1. an O vacancy with added F near the interface of Al2O3 on As-terminated In0.5Ga0.5As(001), 1.8 Å into the amorphous Al2O3 from interface 1, the upper As-terminated (001) face of In0.5Ga0.5As against Al2O3: HSE06 (remark: one site in one model; this method missed its lab check) a_iso (27Al, atom with the most spin, q = 0) 242.2 MHz
2. oxygen vacancy with incorporated hydrogen near the interface between amorphous HfO2 and the amorphous Al2O3 beneath it, a-Al2O3 side of interface 1, d = 5.0 Å: HSE06 (remark: one site in one model; this method missed its lab check) a_iso (27Al, atom with the most spin, q = 0) 869.0 MHz